Calculated properties

When Rh2PdCu9 in P4/mmm, #123 is calculated with hybrid DFT (HSE06), the density of states within about 0.4 eV of the Fermi energy is 0.430 states/eV per atom.